Simulation summary

crystal	symmetry	functional	result
silver scandium telluride AgScTe$_{2}$	C2/m, #12	hybrid DFT (HSE06)	cell volume per atom 29 Å³ per atom
thallium vanadium oxide Tl$_{3}$VO$_{4}$	Imm2, #44	DFT (r2SCAN)	B$_{0}$ 27 GPa
barium hafnium titanium oxide Ba$_{3}$HfTi$_{2}$O$_{9}$	P$\bar{3}$m1, #164	DFT (r2SCAN)	formation enthalpy -3.5 eV atom⁻¹
ZnIr$_{2}$Fe$_{2}$Ti$_{2}$Si	R$\bar{3}$m, #166	DFT (PBEsol)	cell volume per atom 13 Å³ per atom
scandium tungsten boride ScW$_{2}$B$_{6}$	R$\bar{3}$m, #166	DFT (r2SCAN)	formation enthalpy -0.6 eV atom⁻¹
YTiRuO6	Pna21	HSE06, on the structure from r2SCAN	ε$_{∞}$ 6.50
titanium tantalum carbide TiTaC$_{2}$	P4/mmm, #123	DFT (r2SCAN)	formation enthalpy -0.9 eV atom⁻¹
Au-Hg compound Au$_{2}$Hg	Immm, #71	G0W0 from r2SCAN	τ$_{e}$ at 2 eV (G₀W₀) 14.9 fs; inelastic mean free path of electrons at 2 eV from one-shot GW 18.7 nm; inelastic mean free path of electrons at 5 eV from one-shot GW 4.9 nm; G0W0 hole lifetime at 2 eV 17.9 fs; inelastic mean free path (IMFP) of 2 eV holes from G₀W₀ 17.7 nm